Computed values

Within r²SCAN+rVV10 with HSE06 band edges, the Ca3SnO(100) [Pm-3m]/CaSO4(010) [Cmcm] heterojunction is found to have a valence offset (film less substrate) of 6.86 eV and a conduction offset (film less substrate) of -1.12 eV.

I-42d CuAlTe2(110) on Fm-3m Mg2Sn(110) was studied in r²SCAN+rVV10 with HSE06 band edges, where its valence offset (film less substrate) equals -1.05 eV and its conduction offset (film less substrate) equals 1.02 eV.

Within r²SCAN+rVV10 with HSE06 band edges, the GeSe(100) [Pnma]/La2Si2O7(001) [P21/c] heterojunction is found to have a valence offset (film less substrate) of 3.05 eV and a conduction offset (film less substrate) of -2.56 eV.

the Dy2O3(110) [Ia-3]/ZrO2(110) [Pca21] heterojunction was studied in r²SCAN+rVV10 with HSE06 band edges (remark: 4f levels left out), where its valence offset (film less substrate) equals -0.168 eV and its conduction offset (film less substrate) equals -0.177 eV.

Within r²SCAN+rVV10 with HSE06 band edges, P212121 BeO2H2(001) on P63mc BeO(11-20) is found to have a valence offset (film less substrate) of 0.344 eV and a conduction offset (film less substrate) of -1.65 eV.

Within r²SCAN+rVV10 with HSE06 band edges, the BaAgSb(10-12) [P63/mmc]/BiVO4(001) [Pbcn] heterojunction is found to have a valence offset (film less substrate) of 3.71 eV and a conduction offset (film less substrate) of 0.514 eV.

Within r²SCAN+rVV10 with HSE06 band edges, the RbTmS2(0001) [R-3m]/BaSnO3(100) [Pm-3m] heterojunction, lattice match 2 (remark: 4f levels left out) is found to have a valence offset (film less substrate) of 2.17 eV and a conduction offset (film less substrate) of 2.76 eV.

the BaO(100) [Fm-3m]/Si(111) [Fd-3m] heterojunction, lattice match 4 was studied in r²SCAN+rVV10 with HSE06 band edges, where its valence offset (film less substrate) equals -1.25 eV and its conduction offset (film less substrate) equals 0.865 eV.

Within r²SCAN+rVV10 with HSE06 band edges, the AlSb(110) [F-43m]/ScPdSb(110) [F-43m] heterojunction is found to have a valence offset (film less substrate) of -1.12 eV and a conduction offset (film less substrate) of 0.0298 eV.

Within r²SCAN+rVV10 with HSE06 band edges, Amm2 BaTiO3(100) on R-3m LaCuO2(01-12) is found to have a valence offset (film less substrate) of -1.61 eV and a conduction offset (film less substrate) of -1.91 eV.

Within r²SCAN+rVV10 with HSE06 band edges, Pnma SnS(100) on R-3m RbLaSe2(0001) is found to have a valence offset (film less substrate) of -1.07 eV and a conduction offset (film less substrate) of -2.71 eV.

Within r²SCAN+rVV10 with HSE06 band edges, the PbTiO3(110) [Pm-3m]/LaGaO3(100) [Pnma] heterojunction is found to have a valence offset (film less substrate) of 0.917 eV and a conduction offset (film less substrate) of -1.88 eV.